DFT results

With DFT-PBEsol, we obtain for Cu₂ZnSiS₃Se (Ama2, no. 40) a V/N of 18.4 Å³ per atom. With PET-OMat-S (machine-learned potential), we obtain for Ta₈Ni₃Pt (P422, no. 89) a formation energy from the elements of -0.29 eV atom⁻¹. Calculations on Nb₂RhCo₂ (P4/mbm, no. 127) with SevenNet-0 (machine-learned potential) yield a modulus of rigidity (Hill average) of 31.23 GPa, a modulus of elasticity (Hill average) of 89.33 GPa, an elastic constant C11 of 248.3 GPa, an elastic constant C12 of 188.6 GPa, an elastic constant C13 of 205.4 GPa and an elastic constant C33 of 225.6 GPa. Calculations on In₂Ga₂BNP₄ (Cm, no. 8) with PET-MAD-S 1.6 (machine-learned potential) yield a modulus of rigidity (Hill average) of 49.89 GPa, a modulus of elasticity (Hill average) of 126.4 GPa, an ω_max(Γ) of the simulation cell of 835.9 cm⁻¹, a formation energy referenced to the Cm phases of Ga₄BNP₄ and In₄BNP₄ of 38.77 meV atom⁻¹, a Poisson's ratio νH in the Hill approximation of 0.267 and a polycrystalline longitudinal sound velocity of 5.766 km s⁻¹. With HISS, we obtain for the YNiGe₃ (100) surface (Cmmm, no. 65) (t_film = 4.0 Å) (remark: doubtful) an electronic DOS in a window of about ±0.2 eV centered on the Fermi energy of 0.452 states/eV per atom. With DFT-PBEsol, we obtain for the La₄GeP₂ (010) surface (Cmcm, no. 63) (t_film = 13.7 Å) an electronic DOS in a window of about ±0.2 eV centered on the Fermi energy of 0.720 states/eV per atom. Calculations on K incorporated on the Na sublattice in Na₂AgP (Cmcm, no. 63) (on 1 of 16 sublattice sites) with DFT-r2SCAN yield a substitution energy E_sub of 0.22 eV. Calculations on Fe substituting for Ga (next to 3 As and 1 P) in Ga3Al2P2As3 (C2) (1 in 9) with DFT-r2SCAN yield a substitution energy E_sub of 1.65 eV.